According to B3LYP-D4/C-PCM with 12 explicit outer waters, [Rh(C2H4NO2)(H2O)4]²⁺ in aqueous solution (octahedral, singlet, ligand bound by 1 amine N and 1 carboxyl O; ligand, in any protonation state: glycinate) (remark: a structure keeps a stray imaginary mode) has an average distance from rhodium to the coordinated carboxyl oxygen of 1.984 Å, a mean Rh–N_amine distance of 2.024 Å, a mean rhodium–oxygen distance for inner-sphere water ligands of 2.081 Å, a nHB donated to outer-shell waters of 10 and a number of solute–outer water hydrogen bonds with the solute as acceptor of 3.